{"compound": "VAu4", "space_group": "I4/m", "system": "spins parallel", "measured": "VAu4 (Ni4Mo type, I4/m): saturation moment per atom = 0.184 μB", "method": "r²SCAN", "magnetic moment per atom [μ_B/atom]": 0.42}